Calculated properties

## Mg3H2Cl4 [#139]
DFT-PBEsol results
single-crystal elastic constant C13: 5.44 GPa
single-crystal elastic constant C33: 67.49 GPa
single-crystal elastic constant C44: 8.74 GPa

## Pb3SSeTe [#156], neutral sulfur antisite on the selenium site, supercell size: 24 atoms, reference: pure elements
DFT-PBE results
E_f: 0.11 eV

## InAlN2 [#156], (11-20) facet, 5.0 Å thick layer
HSE06@PBE results
calculated direct gap E_g,dir: 1.793 eV
observed: Al0.5In0.5N (alloy, wurtzite, P63mc): optical gap = 2.56 eV (film, sputtered on sapphire, degenerate n-type 10^20-10^21 cm-3, Burstein-Moss shifted)

## ZrHf5C2N4 [#12]
PET-MAD-S 1.6 (machine-learned potential) results
volume per atom: 12.0 Å^3/atom

## Nb8As3P5 [#8], neutral arsenic interstitial, supercell size: 32 atoms, reference: pure elements
DFT (r2SCAN) results
E_f: 4.41 eV

## MgP2TiS6 [#5], two-dimensional structure, 1 layer thick
PBE+D3(BJ) results
remark: not the ground state
ΔE_f: -0.74 eV atom⁻¹

## Sc4InN5 [#71], (010) facet, 6.8 Å thick layer
rev-vdW-DF2 results
ionization potential (IP): 4.13 eV

## MoGe2 [Pnma], (100) surface, 12.6 Å film
DFT-PBEsol results
work function Φ: 4.85 eV

## Sr3P4 [#9], substitutional silicon impurity at the phosphorus site (8-fold site), 1 of 16 replaced
DFT-PBE results
remark: doubtful: it includes the strain energy of another functional's geometry
substitution energy: 1.20 eV

## SnSi4C5 [#8], substitutional nitrogen impurity at the carbon site (site 3 of 5), 1 of 15 replaced
MACE-MPA-0 (machine-learned potential) results
substitution energy: -1.53 eV

## WTiO4 [#13], (001) facet, 9.8 Å thick layer
DFT-PBE results
ionization potential (IP): 5.20 eV

## WNb [#65]
WC results
mean density of states in a window of roughly ±0.2 eV centred on E_F: 0.649 states/eV per atom
mean carrier speed at the Fermi energy: 7.264 10⁵ m/s

## TaN, (11-20) slab, thickness: approx. 7 Å
DFT-PBE results
work function Φ: 4.41 eV

## Cs2BrCl [#225]
DFT-PBEsol results
bulk elastic modulus: 17 GPa

## NbCrAlC [#187], (11-20) facet, 7.4 Å thick layer
DFT (r2SCAN) results
remark: doubtful
work function Φ: 3.79 eV

## CaCo2S4 [Fd-3m]
DFT (LDA) results
electron effective mass m*: 0.58 m_0